[r2SCAN+D3(BJ)+SOC] Au₄Bi₄Cu (I4̄2m), P = 4 GPa: volume = 22.7 Å³/atom